Calculated properties

cristobalite-like GeSe2 (I-42d), Al on Ge's site
functional: HSE06 hybrid DFT
remark: a lower state may be missing; a further charge may be stable; not checked against measurements
most positive thermodynamically stable charge state: 1 e
minimum stable charge q_min: -1 e